Calculated properties

CaAg2GeS4 (I222, no. 23) by r2SCAN -> harmonic average of the effective mass of holes over crystal directions 0.411 mₑ
Ca4AsSbO (I4mm, no. 107) by HLE16 -> harmonic average of the effective mass of holes over crystal directions 0.419 mₑ
CaLaAgSe3 (P21/m, no. 11) by LDA -> harmonic average of the effective mass of holes over crystal directions 0.475 mₑ
Al4S4IClBr2 (P1, no. 1) by r²SCAN+D3(BJ) (remark: doubtful) -> harmonic average of the effective mass of holes over crystal directions 1.264 mₑ
AgCuAl2Se4 (I-4, no. 82) by vdW-DF2 -> harmonic average of the effective mass of holes over crystal directions 0.333 mₑ, G_VRH 20.16 GPa, E_Hill 53.04 GPa, elastic stiffness c11 66.00 GPa, elastic stiffness c12 37.78 GPa
HgMg3S2Se2 (Pmm2, no. 25) by r2SCAN (remark: doubtful) -> harmonic average of the effective mass of holes over crystal directions 0.608 mₑ
RbAuSe (Cmcm), on the lattice of CsAuSe by PBEsol -> harmonic average of the effective mass of holes over crystal directions 0.828 mₑ
Y4O4I3Br (Cm, no. 8) by HSE06+D3(BJ) (remark: doubtful) -> harmonic average of the effective mass of holes over crystal directions 0.870 mₑ
Ba3STe2 (I4/mmm) by PBEsol -> harmonic average of the effective mass of holes over crystal directions 0.364 mₑ, G_VRH 19.71 GPa, E_Hill 49.78 GPa, elastic stiffness c11 59.06 GPa, elastic stiffness c12 33.35 GPa
Cs3SO4F (P-43m) by PBEsol+D4 (remark: doubtful) -> harmonic average of the effective mass of holes over crystal directions 2.441 mₑ
Fr2KScBr2Cl4 (I4/mmm, no. 139) by TASK (remark: doubtful) -> harmonic average of the effective mass of holes over crystal directions 2.379 mₑ
ordered GaTe0.75Se0.25 (Pm, no. 6) by MS-B86bl -> harmonic average of the effective mass of holes over crystal directions 0.156 mₑ
SrAl2Te4 (Cccm) by r²SCAN+D3(BJ)-ATM (remark: doubtful) -> harmonic average of the effective mass of holes over crystal directions 0.540 mₑ
BaSnN2 (I-42d) by rSCAN -> harmonic average of the effective mass of holes over crystal directions 1.290 mₑ
YScAg2S4 (Cmm2) by TASK -> harmonic average of the effective mass of holes over crystal directions 0.653 mₑ
In3GaSe3S (Cm, no. 8) by r²SCAN+D3(BJ) -> harmonic average of the effective mass of holes over crystal directions 0.280 mₑ